Calculated properties

Q: What does r2SCAN+rVV10 give for the BaO2(110) (I4/mmm)/CdS(10-10) (P6_3mc) interface?
A: The work of separation is 0.521 J/m², the shortest distance across is 2.24 Å and the interface dipole is -1.88 eV.

Q: What does r2SCAN+rVV10 give for the MoS2(0001) (R3m)/InN(11-20) (P6_3mc) interface?
A: The work of separation is 0.448 J/m², the shortest distance across is 2.96 Å and the interface dipole is -0.267 eV.

Q: What does r2SCAN+rVV10 give for the ZrO2(111) (Fm-3m)/NaRhO2(0001) (R-3m) interface?
A: The work of separation is 0.558 J/m², the shortest distance across is 2.36 Å and the interface dipole is 1.37 eV.

Q: What does r2SCAN+rVV10 give for the CaSnO3(10-14) (R-3)/SnO2(100) (P4_2/mnm) interface, fit 2?
A: The work of separation is 1.74 J/m², the shortest distance across is 2.05 Å and the interface dipole is -1.03 eV.

Q: What does r2SCAN+rVV10 give for the AlAs(110) (F-43m)/YScO3(001) (Pnma) interface?
A: The work of separation is 2.03 J/m², the shortest distance across is 1.83 Å and the interface dipole is 1.72 eV.

Q: What does r2SCAN+rVV10 give for Pnma Ni3B(001) on P63mc GaN(10-10) (remark: this method failed a lab check: work of separation)?
A: The work of separation is 3.40 J/m².

Q: What does r2SCAN+rVV10 give for the Li2Te(110) (Fm-3m)/CdSe(10-10) (P6_3mc) interface?
A: The work of separation is 0.361 J/m², the shortest distance across is 2.60 Å and the interface dipole is -0.575 eV.

Q: What does r2SCAN+rVV10 give for the ZrMo2(100) (Fd-3m)/BaSb2O6(10-12) (P-31m) interface (remark: this method failed a lab check: work of separation)?
A: The work of separation is 4.37 J/m².

Task: estimate the r2SCAN+rVV10 result for the Dy2O3(110) (Ia-3)/SrTiO3(110) (Pm-3m) interface.
Answer: work of separation 1.37 J/m², shortest distance across 2.17 Å and interface dipole -0.556 eV

Task: estimate the r2SCAN+rVV10 result for the MgF2(100) (P4_2/mnm)/Zn2V2O7(110) (C2/m) interface, fit 2.
Answer: work of separation 0.754 J/m², shortest distance across 1.92 Å and interface dipole 0.484 eV

Q: What does r2SCAN+rVV10 give for Pm-3m KMgF3(100) on P4/nmm CaHI(001)?
A: The work of separation is 0.278 J/m², the shortest distance across is 3.19 Å and the interface dipole is 0.352 eV.

Q: What does r2SCAN+rVV10 give for P42/mnm SnO2(110) on P63/mmc InGaO3(10-12)?
A: The work of separation is 2.36 J/m², the shortest distance across is 1.99 Å and the interface dipole is -0.658 eV.

Q: What does r2SCAN+rVV10 give for the ZnSe(110) (F-43m)/Al2TiO5(010) (Cmcm) interface?
A: The work of separation is 0.364 J/m², the shortest distance across is 2.07 Å and the interface dipole is -0.248 eV.

Task: estimate the r2SCAN+rVV10 result for the Cs(110) (Im-3m)/V2AlC(0001) (P6_3/mmc) interface, fit 2.
Answer: work of separation 0.995 J/m², shortest distance across 3.30 Å and contact potential -2.74 eV

Task: estimate the r2SCAN+rVV10 result for the YF3(010) (Pnma)/SiGe(110) (F-43m) interface.
Answer: work of separation 0.509 J/m², shortest distance across 1.70 Å and interface dipole -0.725 eV

Q: What does r2SCAN+rVV10 give for the CaF2(110) (Fm-3m)/Ba3W2O9(11-23) (R-3c) interface?
A: The work of separation is 0.773 J/m², the shortest distance across is 2.17 Å and the interface dipole is -0.970 eV.

Task: estimate the r2SCAN+rVV10 result for the WSe2(0001) (P6_3/mmc)/Se(10-10) (P3_121) interface.
Answer: work of separation 0.258 J/m², shortest distance across 3.34 Å and interface dipole 0.0165 eV

Task: estimate the r2SCAN+rVV10 result for the ZrH2(101) (I4/mmm)/GaTe(20-1) (C2/m) interface (remark: this method failed a lab check: work of separation).
Answer: work of separation 0.447 J/m²

Task: estimate the r2SCAN+rVV10 result for Pnma MoO3(100) on P63mc CdSe(11-20).
Answer: work of separation 0.224 J/m², shortest distance across 2.82 Å and interface dipole 0.897 eV

Q: What does r2SCAN+rVV10 give for the LiPd(10-11) (P-6m2)/GaN(10-10) (P6_3mc) interface (remark: this method failed a lab check: work of separation)?
A: The work of separation is 1.90 J/m².

Task: estimate the r2SCAN+rVV10 result for the Cs(100) (Im-3m)/Pt(100) (Fm-3m) interface.
Answer: work of separation 1.78 J/m², shortest distance across 3.05 Å and contact potential -3.79 eV

Q: What does r2SCAN+rVV10 give for P-3m1 BaMg2Bi2(0001) on I4/mmm Ba2ZrO4(001)?
A: The work of separation is 1.14 J/m², the shortest distance across is 1.96 Å and the interface dipole is 3.04 eV.

Task: estimate the r2SCAN+rVV10 result for the ZnV2O6(10-1) (C2/m)/CdSe(10-10) (P6_3mc) interface.
Answer: work of separation 0.338 J/m², shortest distance across 2.37 Å and interface dipole -0.227 eV

Task: estimate the r2SCAN+rVV10 result for the Ac(111) (Fm-3m)/BAs(111)B (F-43m) interface (remark: this method failed a lab check: work of separation).
Answer: work of separation 2.61 J/m²

Q: What does r2SCAN+rVV10 give for P63/mmc Mg(0001) on P63mc MoN(10-11), fit 2?
A: The work of separation is 2.38 J/m², the shortest distance across is 2.08 Å and the contact potential is -0.00611 eV.

Q: What does r2SCAN+rVV10 give for the NaF(100) (Fm-3m)/HgCdTe2(001) (P-4m2) [zincblende (100)] interface?
A: The work of separation is 0.245 J/m², the shortest distance across is 2.74 Å and the interface dipole is -0.397 eV.

Task: estimate the r2SCAN+rVV10 result for the Al2O3(11-23) (R-3c)/RbNdO2(10-14) (R-3m) interface.
Answer: work of separation 1.78 J/m², shortest distance across 1.75 Å and interface dipole 2.75 eV

Q: What does r2SCAN+rVV10 give for the Cu(110) (Fm-3m)/K2Te(110) (Fm-3m) interface, fit 3 (remark: this method failed a lab check: work of separation)?
A: The work of separation is 0.789 J/m².

Q: What does r2SCAN+rVV10 give for the InSb(110) (F-43m)/Rb2CaH4(001) (I4/mmm) interface?
A: The work of separation is 0.165 J/m², the shortest distance across is 3.61 Å and the interface dipole is 0.594 eV.

Task: estimate the r2SCAN+rVV10 result for the BaF2(111) (Fm-3m)/SiGe(110) (F-43m) interface.
Answer: work of separation 0.737 J/m², shortest distance across 1.69 Å and interface dipole -1.77 eV

Task: estimate the r2SCAN+rVV10 result for the TaN(100) (Fm-3m)/MgF2(100) (P4_2/mnm) interface (remark: this method failed a lab check: work of separation).
Answer: work of separation 1.32 J/m²

Q: What does r2SCAN+rVV10 give for the ZnO(11-20) (P6_3mc)/BiO2(100) (C2/c) interface?
A: The work of separation is 1.00 J/m², the shortest distance across is 2.06 Å and the interface dipole is 1.48 eV.